formula  space group  system  method  remark  formation enthalpy [eV]
Hf2 Se3 Ta1 Te3  P3m1  neutral Ta-on-Hf antisite (TaHf) (next to 6 Te), 36-atom cell, from the pure elements  PET-MAD-S 1.6 (machine-learned potential)  doubtful: it includes the strain energy of another functional's geometry  1.67